Simulation summary

| crystal | space group | system | functional | remark | result |
|---|---|---|---|---|---|
| TiTaW$_2$ | Fm-3m | (2 1 0) face | r2SCAN meta-GGA | - | surface energy 2.97 J/m2 |
| Nb$_2$Ni$_3$Si | P4$_3$32 | - | r2SCAN meta-GGA | - | shear modulus 119 GPa; Young's modulus 304 GPa |
| ZnGa$_2$SnN$_4$ | Pc | (1 1 0) face | r2SCAN meta-GGA | may be polar | surface energy 1.70 J/m2 |
| Zr$_4$Mn$_3$Fe$_3$Co$_2$ | R-3m | (10-11) face | r2SCAN meta-GGA | - | surface energy 2.17 J/m2 |
| NaHf$_2$Ta$_2$Al$_{13}$Si | P4/nmm | - | DFT (PBEsol) | - | mean surface energy of the equilibrium shape 0.59 J/m²; share of the equilibrium shape on its main form of face 76 %; flatness of the equilibrium shape 5.96; elongation of the equilibrium shape 1; sphericity of the equilibrium shape 0.57; formation energy of a 5 nm particle -0.180 eV per atom |
| Sc$_3$ZrN | R-3m | (0001) face | r2SCAN meta-GGA | - | surface energy 1.32 J/m2 |
| Ba$_2$CuP | P6$_3$/mmc | - | r2SCAN+rVV10 | - | density 4.66 g/cm³; energy above competing phases 155 meV/atom; cohesive energy 3.67 eV/atom |
| CuAu2TaTe4 | P-42m | - | r2SCAN+rVV10 | - | shear modulus 20 GPa; Young's modulus 51 GPa |
| Sc5Pd4Pt5ZnSn4 | Imm2 | - | r2SCAN meta-GGA | - | volume 17.9 Å³/atom |
| ordered Cs$_{0.5}$Li$_{0.5}$CaReO$_5$ | P4/nmm | element: O | r2SCAN meta-GGA | - | mean screening shift of O 1s 1.54 eV |
| YTi$_3$TaN$_5$ | Pmmn | (1 0 6) face | DFT (PBEsol) | - | surface energy 1.57 J/m2 |
| Hf$_3$Ti$_3$C$_2$N$_3$ | P1 | - | r2SCAN meta-GGA | - | calculated band gap 0.00 eV |
| Y$_3$GaO$_6$ | Cmc2$_1$ | - | HSE06 hybrid DFT | - | net magnetic moment 0.00 μB/atom |
| ThCr2Si2-type LuIr$_2$Si$_2$ | - | - | r2SCAN meta-GGA | - | calculated band gap 0.00 eV |
| nickel titanate | C2/m | - | r2SCAN meta-GGA | - | bulk modulus 142 GPa |
| Sc$_4$ZrN$_5$ | I4/m | V$_\text{N}$ (q = 0) center | r2SCAN+rVV10 | - | change of the net moment by a vacancy 0.00 μB |
| Rb7Ce3EuGdS12 | P2 | (001) surface | r2SCAN+rVV10 | - | surface energy 0.56 J/m2 |
| TiCoNi$_{13}$Zn$_8$GaAl$_6$ | Amm2 | - | r2SCAN meta-GGA | - | shear modulus 50 GPa; Young's modulus 137 GPa |
| PrNiGe$_2$ | Cmcm | - | r2SCAN meta-GGA | - | volume 18.8 Å³/atom |
| Ta$_2$Nb$_2$WRe$_3$ | Pn-3m | (2 2 1) face | r2SCAN meta-GGA | - | surface energy 3.56 J/m2 |
| SrCa4Ni18 | R3m | - | r2SCAN meta-GGA | the magnetic order is undecided | net magnetic moment 0.36 μB/atom |
| RbSc$_{10}$O$_3$ | R3m | - | r2SCAN meta-GGA | - | bulk modulus 73 GPa |
| CsNbOF$_4$ | C2 | (1 0 0) face | band alignment in G0W0 (on r2SCAN's bands) | - | ionisation energy by G0W0 10.63 eV; electron affinity by G0W0 at the most stable face 2.65 eV |
| YAl4C3N | C2/m | - | r2SCAN meta-GGA | - | net magnetic moment 0.00 μB/atom |